Computed values

Cl-terminated Si(100)-(2×1) (one Cl per dimer atom), O atom (in C2HF3O2; bonded to C, and to Si of the surface) of reacted CF3COOH (inserted into a surface Si-Si bond), surface coverage 0.85 nm⁻²; HSE06 ΔSCF on r2SCAN+rVV10 geometries (remark: other products may be lower); O 1s binding energy (referenced to the vacuum level of the adsorbate-free surface, calibrated to one measured line): 537.65 eV
O vacancy in a TaN(001)/amorphous Al2O3/TaN(001) stack, N = 8.0×10¹³ cm⁻², 1.9 Å from the electrode's outermost plane at interface 1, site with 2 Al and 1 Ta bonds; LAK (remark: one site in one model; includes a wider rearrangement of the stack; not checked against measurements); ΔEf at the gate-electrode Fermi level, O2 molecules as reference: 5.97 eV; energy cost of taking O from this site to the nearer interface (negative = energy gain): 0.57 eV
Ag (Fm-3m), free-standing 0.46 nm diameter [100] nanowire, 4 atoms per repeat; PBEsol on rescaled r2SCAN geometries (remark: this method missed its lab check on elements' work functions); work function: 4.37 eV
reaction Pt(MeCp)(CH3)3(g) + 2 SiH3Cl(g) → PtSi(s) + cyclo[C(CH2)CHCHCHCH](g) + SiCl2(g) + 3/2 C2H4(g) + 5 H2(g); r2SCAN+rVV10//rev-vdW-DF2 (remark: this method missed its lab check, putting depositions too far uphill); ΔE_elec of reaction: 2.09 eV; free energy change of the reaction at 200 °C, 1 bar of each gas: -1.77 eV; free energy change of the reaction at 300 °C, 1 bar of each gas: -2.44 eV; free energy change of the reaction at 400 °C, 1 bar of each gas: -3.12 eV
180° DW on (010) in o-Hf0.875Ce0.125O2 (Pca21), wall without reversal of the tetragonal pattern, polar layer facing polar layer, one random supercell of 216 sites; PBEsol on r2SCAN+rVV10 geometries (remark: not checked against measurements); domain wall energy density: 289 mJ/m²; mean barrier for the wall to move one step, held flat (with oxygen staying in its cation tetrahedron): 28 mJ/m²
(103) symmetric tilt boundary with tilt axis [010] in C11b WSi2; r²SCAN; shortest Si–Si interatomic distance: 2.58 angstrom; closest Si-W approach: 2.58 angstrom; shortest W–W interatomic distance: 3.20 angstrom
initially bare α-quartz SiO2(0001), closed by siloxane bridges, after adsorbing 4.9 HBr per nm², 1.44 nm² cell; r2SCAN+rVV10 (remark: a rebuilt layer, which a real surface needn't reach); energy of the highest occupied electronic state in the slab's upper half, with the vacuum level at zero: -7.72 eV; E_CBM − E_vac for the slab's top half: -1.56 eV
Pca2_1 Hf0.5Zr0.5O2 (110) slab in vacuum (8 cation layers), polar axis: c, cation order: alternating Hf/Zr planes, added O (as peroxide): 3 per face per 37 Å² cell; one-shot HSE06 on r2SCAN+rVV10 orbitals and geometries (remark: not checked against measurements; the k-mesh can miss a band edge); depth of the valence band maximum below the higher of the two surface vacuum levels: 8.29 eV; ionization energy of the surface with the lower vacuum level: 7.88 eV; EA (higher-vacuum-level surface): 4.23 eV; electron affinity of the surface with the lower vacuum level: 3.82 eV; calculated bandgap energy (counting any surface states): 4.06 eV
orthorhombic Hf0.5Zr0.5O2 thin film between (111)-oriented TiN electrodes, with 5.6 additional oxygen atoms per square nanometer, O atom (bonded to 2 Zr at 2.12 to 2.22 Å, 1 Hf at 2.13 Å and 1 La at 2.39 Å; bonded to the added La; 3.9 Å into the orthorhombic Hf0.5Zr0.5O2 from the electrode's outer plane that the polarization points towards) at La on Hf's site (2.8 Å into the orthorhombic Hf0.5Zr0.5O2 from the electrode's outer plane that the polarization points towards) in a stack; r²SCAN (remark: one small model of the interface; the oxide has a head-to-head domain wall); ground-state atoms-in-molecules (AIM) charge on O: -1.38 e
amorphous oxide with a metal composition of In:Ga:Zn = 4:2:3, O atom (bonded to 2 In and 2 Zn at 1.95 to 2.26 Å), quenched sample no. 2, free of defects; HSE06 on r2SCAN geometries (remark: such values missed their lab check; a learned potential made the glass); ¹⁷O C_Q: -2.12 MHz
gas-phase reaction CH2ICHO → CH2CO + HI; ωB97M-V (remark: this method missed its lab check on main-group barriers; spin-contaminated); ΔH‡(298 K), single step: 224.6 kJ mol⁻¹; ΔS‡(298 K, 1 bar), single step: 12 J/(mol K)
solid W(C5H4tBu)2O, molecular crystal, space group C2/c, 2 formula units per primitive cell, hypothetical packing copied from the Mo analogue; PBE0-D4//rev-vdW-DF2 (remark: the same calculation in rev-vdW-DF2 missed its lab check on differences between like compounds); static-lattice sublimation energy: 111.6 kJ mol⁻¹; latent heat of sublimation at 298 K, estimated by subtracting 2RT from the static energy: 106.7 kJ mol⁻¹; ΔE_disp (D4 part of the static sublimation energy): 112.1 kJ mol⁻¹